DFT results

r2SCAN gives a neutral vacancy on the O sublattice in layered perovskite KLaO4Ti a change of the net moment by a vacancy of 1.55 μB. r2SCAN predicts that the (01-12) surface plane of Y-Cu-Al compound Y3Cu2Al7 (R-3m) has a surface energy of 1.4 J/m2. r2SCAN gives the (101) surface plane of palladium aluminum phosphide Pd5AlP (P4/mmm) a surface energy of 1.5 J/m2. r2SCAN predicts that the (301) surface plane of nickel silicide Ni8Si (I4/mmm) has an adsorption energy of whole H2O in r2SCAN of -0.48 eV.